## HfZrPb2O6 (P4mm, No. 99)
GW (G0W0@PBE) results
calculated direct band gap: 2.678 eV